compound & symmetry & method & electron occupation of the 5p subshell per barium atom & centre of gravity of the occupied Ba 5p states with respect to the top of the valence band [eV] & electron occupation of the 5s subshell per antimony atom & centre of gravity of the occupied Sb 5s states with respect to the top of the valence band [eV] & electron occupation of the 5p subshell per antimony atom & centre of gravity of the occupied Sb 5p states with respect to the top of the valence band [eV] \\
\hline
AsBa₃Sb & P2₁/c, #14 & r2SCAN+rVV10 & 6.0 & -13.51 & 1.8 & -7.94 & 4.9 & -1.15 \\